Computed values

At the DFT-r2SCAN level, hexagonal LaAgSn (P6₃mc) shows a calculated density of 7.55 g/cm³, an energy relative to competing phases of -62 meV/atom, a cohesive energy per atom of 4.08 eV/atom and a N(EF) of 0.08 per eV per atom.
According to DFT-PBE, KGaSe2 (I4/mcm) has an E_f of -0.94 eV/atom.
According to DFT-r2SCAN, orthorhombic MnTh₂N₃ (Immm) has an E_f of -1.56 eV/atom.
At the r²SCAN+rVV10 level, monoclinic NiCr₂Se₄ (C2/m) shows a magnetic moment of 0.00 Bohr magnetons per atom.
According to DFT-PBE, Ti4Nb3Sn (P4/mmm) has a mean atomic volume of 17.8 Å³/atom.
According to r²SCAN+rVV10, orthorhombic CsCu₃ZrS₄ (C222₁) has a calculated density of 4.65 g/cm³, an energy relative to competing phases of 111 meV/atom and a cohesive energy per atom of 4.47 eV/atom.
At the r²SCAN+U level, orthorhombic NiFeOF₃ (Pmmm) shows a largest atom-resolved magnetic moment of 4.01 μ_B, a magnetic polarization J of 0.00 T and an E(lowest non-FM order) − E(FM) of -102 meV per magnetic atom.
According to DFT-r2SCAN, cubic Rb₂SeF₆ (Fm3̄m) has a theoretical electronic band gap of 4.68 eV.
At the DFT-r2SCAN level, anhydrous copper nitroprusside (CuFeON(CN)₅) shows a calculated density of 1.69 g/cm³, an energy relative to competing phases of 553 meV/atom and a cohesive energy per atom of 5.25 eV/atom.
According to DFT-r2SCAN, orthorhombic KBa₂InS₄ (Ama2) has a theoretical electronic band gap of 3.03 eV.
At the r²SCAN+rVV10 level, LiMg2InTe4 (I-4) shows a theoretical direct band gap of 2.05 eV.
According to r²SCAN+rVV10, monoclinic Cs₂RbP₇ (Cm) has an energy relative to competing phases of 50 meV/atom.